Calculated properties

According to HISS, an O vacancy with added N near the interface of amorphous HfO2 on amorphous SiO2 (2.7 Å into the amorphous HfO2 from interface 1) (remark: one site in one model; the defect moves or rebonds away from this site; includes a wider rearrangement of the stack; the same calculation in HSE06 missed its lab check) has a (+4/+3) charge transition level above the a-HfO2 VBM of 1.93 eV.